First-principles data

Task: estimate the r2SCAN+rVV10 result for a Si atom (in H2ISi; bonded to 2 H and I, and to Cl of the surface) of reacted SiH2I2 (split into ClH2ISi (with Cl from the slab, with no bond to the surface) and I (on Si)) on Si(100)-(2×1), with one Cl on each dimer atom (coverage 0.85 per nm²) (remark: other products may be lower).
Answer: d(Si–H) 1.47 Å, d(Si–I) 2.44 Å, length of the Si-Cl bond to the substrate 2.04 Å and height relative to the topmost heavy atom of the surface before adsorption 3.6 Å